DFT results

PbGeSi [C2/m]
functional: DFT-HSE06
density of states within about 0.2 eV of the Fermi level: 0.057 states/eV per atom

orthorhombic ScInSnAl [Pmmm]
functional: DFT-r2SCAN
density of states within about 0.2 eV of the Fermi level: 0.420 states/eV per atom

orthorhombic Y2Ag2Ga [Cmmm]
functional: r2SCAN+rVV10
density of states within about 0.2 eV of the Fermi level: 0.617 states/eV per atom

rhombohedral RbCO3 [R-3c], -1.2% biaxial strain in the (11-20) plane
functional: DFT (LDA)
remark: doubtful: the average over energy may be far from the value at the Fermi level itself, and can even change the other way
density of states within about 0.2 eV of the Fermi level: 1.098 states/eV per atom